Calculated properties

ZrN (Fm-3m), interstitial Cr
functional: RPBE on r²SCAN geometries
remark: not checked against measurements
solution energy (against bulk Cr): 7.24 eV